Computed values

At the ωB97M-V//ωB97X-D3(BJ) level, gaseous ZrH (name: zirconium monohydride) (remark: a ground state's spin is unsure) shows an adiabatic electron affinity of 0.76 eV. According to G0W0@ωB97X-D3(BJ)//ωB97X-D3(BJ), gaseous Nb(NtBu)H3 (name: (tert-butylimido)trihydridoniobium) (remark: not checked against measurements) has a binding energy of occupied level 7 (counted from the highest, with levels of like energy grouped) of 14.1 eV, a binding energy of occupied level 8 (counted from the highest, with levels of like energy grouped) of 15.4 eV, a binding energy of occupied level 9 (counted from the highest, with levels of like energy grouped) of 15.6 eV, a binding energy of occupied level 10 (counted from the highest, with levels of like energy grouped) of 17.8 eV, a binding energy of occupied level 11 (counted from the highest, with levels of like energy grouped) of 22.5 eV and a binding energy of occupied level 12 (counted from the highest, with levels of like energy grouped) of 23.0 eV. At the rev-vdW-DF2 level, the dissociation of adsorbed (CH3)2NNH2 into adsorbed CH3N(CH2)NH2 and H on C2H5-precovered Ru(0001) (4.9 C2H5 per nm²) (1.02 nm² surface supercell) (remark: the layer has a lower arrangement that the search missed; the search may have missed a lower arrangement of the layer) shows a C-H distance in the transition state (breaking bond) of 1.46 Å, a magnitude of the transition state's imaginary frequency (rigid slab) of 945 cm-1, a net Bader charge on the adsorbate in the transition state of -0.05 e and a zero-point correction to the forward barrier of -0.14 eV. At the r2SCAN level, a Si dangling bond (backed by two Si and one Ge) with added NH2 near the interface of HfO2/SiO2 on Si0.75Ge0.25(001) strained to Si (Si0.75Ge0.25 side, 0.5 Å from interface 1, i.e. the upper (001) face of Si0.75Ge0.25 meeting SiO2) (remark: one site in one model; shallow levels aren't counted; a lower structure may be missing; its depth differs with its charge) shows a stable charge across the gap of Si0.75Ge0.25 of 0.00 e. At the HSE06 ΔSCF on r2SCAN geometries level, an O atom (neighbours Zn at 1.91 Å (which has 4 O), Zn at 1.93 Å (4 O), In at 2.15 Å (5 O); 3.14 Å from the defect) at an O vacancy (charge +2; the missing O was bonded to 1 In and 3 Zn; nearest metals Zn at 2.5 Å, In at 2.8 Å, Zn at 2.9 Å, Zn at 3.0 Å and Zn at 3.1 Å) in amorphous In-Zn oxide (In:Zn = 1:2) (remark: not checked against measurements; a learned potential made the glass; without the cell's charged background, about 0.2 eV higher per unit of positive charge) shows a core-level O 1s binding-energy shift (relative to its element's mean in the defect-free film) of -0.30 eV. According to r2SCAN, an extra Cl atom in amorphous W36Si14N50 (in one cell, at the most stable site, with nearby atoms W 2.54, W 2.75, N 2.77, N 2.85, W 3.18 Å away) (remark: a learned potential made the glass) has a vibrational frequency of Cl in the fixed host (lowest of three modes) of 190 cm⁻¹, a vibrational frequency of Cl in the fixed host (middle of three modes) of 225 cm⁻¹ and a vibrational frequency of Cl in the fixed host (highest of three modes) of 260 cm⁻¹. According to r2SCAN+rVV10//rev-vdW-DF2, (CH3)2NNH2* on Ir(111) at an acac precoverage of 3.1 nm⁻² (1.61 nm² cell, acac: acetylacetonate) (remark: the same calculation in rev-vdW-DF2 missed its lab check on clean surfaces; the layer has a lower arrangement that the search missed; the search may have missed a lower arrangement of the layer) has an adsorption energy (negative if bound) of -0.52 eV. At the PBEsol on HSE06 geometries level, C on O's site next to Zr on Si's site in alpha-quartz SiO2 (P3221) (charge +1, spin 1/2, about C1 symmetry, nucleus: Zr with 5 O at 1.89 to 2.58 Å and 1 C at 2.13 Å, part of the defect, 2.13 Å from the atom with the most spin) (remark: a lower, rearranged state exists; the isotropic part is numerically unsure by about 3 MHz; the isotropic part lacks core polarization) shows an isotropic ⁹¹Zr hyperfine coupling a of 24.1 MHz.